Simulation summary

With LAK on r2SCAN geometries, we obtain for an O atom (of a hydroxyl; neighbours Ga at 1.92 Å (which has 4 O), In at 2.21 Å (6 O), Zn at 2.29 Å (5 O); H at 0.982 Å; 0.98 Å from the defect) at interstitial H (charge +1; as a hydroxyl; nearest metals Zn at 2.2 Å, Ga at 2.3 Å, In at 2.4 Å, In at 2.6 Å and Zn at 2.7 Å) in a-InGaZnO4 (remark: such values missed their lab check; a learned potential made the glass) a ¹⁷O quadrupolar coupling constant C_Q of -5.34 MHz and an EFG asymmetry parameter η of 0.60.